Computed values

At the rev-vdW-DF2 level, the reaction Ru(chd)(CO)3* + O* → Ru(cyclo[CH2CHCHCHCHCH])(CO)3* + OH* on Ru(10-15) precovered with 5.9 O per nm² (1.69 nm² cell, chd: 1,3-cyclohexadiene) (remark: the layer rearranges into a higher form than its reference, and a lower one may exist; the search may have missed a lower arrangement of the layer) shows a TS C···H distance (bond cleavage) of 1.38 Å, a r(H···O) of the newly forming bond in the transition structure of 1.26 Å, an abs(ν<sub>imag</sub>) at the TS, rigid slab of 1385 1/cm, a net atomic Bader charges summed over the adsorbate in the transition state of -1.42 e and a zero-point vibrational energy correction to the forward reaction barrier of -0.18 eV. At the rev-vdW-DF2 level, the reaction CH3OH* → CH2OH* + H* on Mo/Si-terminated tetragonal MoSi2(110) (remark: the barrier may be too low, as DFT didn't follow the whole path) shows a TS C···H distance (bond cleavage) of 1.73 Å, an abs(ν<sub>imag</sub>) at the TS, rigid slab of 575 1/cm, a net atomic Bader charges summed over the adsorbate in the transition state of -0.47 e and a zero-point vibrational energy correction to the forward reaction barrier of -0.17 eV. According to rev-vdW-DF2, dissociation of adsorbed cyclo[C(CH<sub>2</sub>)CHCHCHCH] into cyclo[C(CH)CHCHCHCH]* and H* on Hf/N-terminated HfN(100) has a TS C···H distance (bond cleavage) of 1.93 Å, an abs(ν<sub>imag</sub>) at the TS, rigid slab of 758 1/cm, a net atomic Bader charges summed over the adsorbate in the transition state of -1.63 e and a zero-point vibrational energy correction to the forward reaction barrier of -0.13 eV. According to rev-vdW-DF2, EtCpH* → EtCp* + H* on the Ir(100) surface (EtCpH: 1-ethylcyclopentadiene) has a TS C···H distance (bond cleavage) of 1.45 Å, an abs(ν<sub>imag</sub>) at the TS, rigid slab of 740 1/cm, a net atomic Bader charges summed over the adsorbate in the transition state of -0.06 e and a zero-point vibrational energy correction to the forward reaction barrier of -0.14 eV. According to rev-vdW-DF2, the reaction (Cp)* → cyclo[CCHCHCHCH]* + H* on Co/Si-terminated CoSi(100) precovered with 15.4 Si per nm² (A = 1.17 nm²) (remark: the surface itself rearranges; the layer rearranges into a higher form than its reference, and a lower one may exist) has a TS C···H distance (bond cleavage) of 1.56 Å, an abs(ν<sub>imag</sub>) at the TS, rigid slab of 1147 1/cm, a net atomic Bader charges summed over the adsorbate in the transition state of -1.26 e and a zero-point vibrational energy correction to the forward reaction barrier of -0.19 eV. At the rev-vdW-DF2 level, the reaction cyclo[C(CHCH2)CHCHCHCH]* → cyclo[C(CHCH)CHCHCHCH]* + H* on Al-terminated Ni2Al3(10-11) shows a TS C···H distance (bond cleavage) of 1.66 Å, an abs(ν<sub>imag</sub>) at the TS, rigid slab of 824 1/cm, a net atomic Bader charges summed over the adsorbate in the transition state of -2.64 e and a zero-point vibrational energy correction to the forward reaction barrier of -0.20 eV. At the rev-vdW-DF2 level, the loss of one H atom from adsorbed CH<sub>3</sub>OH to the Mo(110) surface, leaving CH<sub>2</sub>OH* and H*, at an iodine precoverage of 6.2 atoms per nm² (A = 1.12 nm²) shows a TS C···H distance (bond cleavage) of 1.47 Å, an abs(ν<sub>imag</sub>) at the TS, rigid slab of 1101 1/cm, a net atomic Bader charges summed over the adsorbate in the transition state of -0.37 e and a zero-point vibrational energy correction to the forward reaction barrier of -0.16 eV. At the rev-vdW-DF2 level, the reaction CH3* → CH2* + H* on Si-terminated tetragonal WSi2(112) precovered with 4.8 CH3 per nm² (A = 1.24 nm²) (remark: the surface itself rearranges) shows a TS C···H distance (bond cleavage) of 1.56 Å, an abs(ν<sub>imag</sub>) at the TS, rigid slab of 782 1/cm, a net atomic Bader charges summed over the adsorbate in the transition state of -1.10 e and a zero-point vibrational energy correction to the forward reaction barrier of -0.15 eV. At the rev-vdW-DF2 level, the reaction CH<sub>3</sub>CHCH* → CH<sub>3</sub>CCH* + H* on Al-terminated D023-ZrAl<sub>3</sub>(110) shows a TS C···H distance (bond cleavage) of 1.61 Å, an abs(ν<sub>imag</sub>) at the TS, rigid slab of 879 1/cm, a net atomic Bader charges summed over the adsorbate in the transition state of -2.25 e and a zero-point vibrational energy correction to the forward reaction barrier of -0.18 eV. According to rev-vdW-DF2, formation of cyclo[CCH<sub>2</sub>CH<sub>2</sub>CHCCHCH<sub>2</sub>CH]* and H* from cyclo[CCHCH<sub>2</sub>CH<sub>2</sub>CHCHCH<sub>2</sub>CH]* on the Pt(111) facet has a TS C···H distance (bond cleavage) of 1.50 Å, an abs(ν<sub>imag</sub>) at the TS, rigid slab of 721 1/cm, a net atomic Bader charges summed over the adsorbate in the transition state of 0.04 e and a zero-point vibrational energy correction to the forward reaction barrier of -0.18 eV. According to rev-vdW-DF2, the decomposition of surface-bound (CH3)2NNH2 to surface-bound CH3N(CH2)NH2 and H on Rh(111) with 9.9 coadsorbed CO per nm² (1.01 nm² cell) (remark: the layer rearranges into a higher form than its reference, and a lower one may exist) has a TS C···H distance (bond cleavage) of 1.72 Å, an abs(ν<sub>imag</sub>) at the TS, rigid slab of 798 1/cm, a net atomic Bader charges summed over the adsorbate in the transition state of 0.68 e and a zero-point vibrational energy correction to the forward reaction barrier of -0.23 eV. According to rev-vdW-DF2, the CH<sub>3</sub>C(CH<sub>2</sub>)O* + O* → CH<sub>3</sub>C(CH)O* + OH* step on the (110) surface of W has a TS C···H distance (bond cleavage) of 1.53 Å, a r(H···O) of the newly forming bond in the transition structure of 1.19 Å, an abs(ν<sub>imag</sub>) at the TS, rigid slab of 1258 1/cm, a net atomic Bader charges summed over the adsorbate in the transition state of -1.98 e and a zero-point vibrational energy correction to the forward reaction barrier of -0.11 eV. According to rev-vdW-DF2, the reaction Sc(Me-amd)3* → Sc(CH3NC(CH3)NCH2)(Me-amd)2* + H* on Al/Sc-terminated Al3Sc(111) precovered with 10.3 Sc per nm² (2.03 nm² cell, Me-amd: N,N'-dimethylacetamidinate) (remark: the barrier may be too high, as the path starts above the reactants' lowest state; the surface itself rearranges) has a TS C···H distance (bond cleavage) of 1.49 Å, an abs(ν<sub>imag</sub>) at the TS, rigid slab of 1005 1/cm and a zero-point vibrational energy correction to the forward reaction barrier of -0.14 eV. According to rev-vdW-DF2, the reaction Mo((CH3)3CN)2(N(CH3)2)2* → Mo(CH3C(CH2)(CH3)N)((CH3)3CN)(N(CH3)2)2* + H* on Si-terminated Mo5Si3(110) (remark: the barrier may be too low, as DFT didn't follow the whole path) has a TS C···H distance (bond cleavage) of 1.58 Å, an abs(ν<sub>imag</sub>) at the TS, rigid slab of 732 1/cm, a net atomic Bader charges summed over the adsorbate in the transition state of -0.90 e and a zero-point vibrational energy correction to the forward reaction barrier of -0.17 eV. At the rev-vdW-DF2 level, the surface reaction CH<sub>2</sub>C(CH)NCCHN_ads → CH<sub>2</sub>C(C)NCCHN_ads + H_ads on CoSi<sub>2</sub>(110), Co/Si termination shows a TS C···H distance (bond cleavage) of 1.76 Å, an abs(ν<sub>imag</sub>) at the TS, rigid slab of 902 1/cm, a net atomic Bader charges summed over the adsorbate in the transition state of -3.74 e and a zero-point vibrational energy correction to the forward reaction barrier of -0.20 eV. At the rev-vdW-DF2 level, the reaction Ni(iPr-dad)2* → Ni(CH3CH(CH3)NCHCHNC(CH3)CH3)(iPr-dad)* + H* on Al/Ni-terminated NiAl(110) precovered with 0.6 iPr-dad per nm² (1.64 nm² cell, iPr-dad: 1,4-diisopropyl-1,4-diazabutadiene) shows a TS C···H distance (bond cleavage) of 1.88 Å, an abs(ν<sub>imag</sub>) at the TS, rigid slab of 256 1/cm, a net atomic Bader charges summed over the adsorbate in the transition state of -0.39 e and a zero-point vibrational energy correction to the forward reaction barrier of -0.18 eV.